crystal, space group, system, method, remark, isotropic part of the ¹⁷O hyperfine tensor [MHz], anisotropic ¹⁷O hyperfine coupling constant b (A∥ = a + 2b) [MHz]
alpha-quartz silica, P3221, "Ge incorporated on the Si sublattice, charge -1, spin 1/2, about C1 symmetry, nucleus: O with 2 Si at 1.61 Å, 3.43 Å from the atom with the most spin", r2SCAN on HSE06 geometries, "a lower, rearranged state exists; in a test radical the isotropic part was over 25% off the all-electron value", -11.9, -1.10